DFT results

RhSrGe3 (space group I4mm), P = 2.5 GPa; DFT (PBEsol); near-Fermi-level density of states (DOS, window half-width ≈ 0.2 eV) 0.340 states/eV per atom
GaNi6Nb (space group P-6m2); DFT (PBEsol); E_form -0.29 eV per atom